Simulation summary

Q: What does hybrid DFT (HSE06) give for N on Si's site with added H near the interface of pseudomorphic Si0.75Ge0.25 on Si(001) (Si0.75Ge0.25 side of interface 1, d = 7.9 Å) (remark: one site in one model; this method missed its lab check)?
A: The isotropic part of the 73Ge hyperfine tensor at the atom with the largest spin, charge state -1 is -223.7 MHz.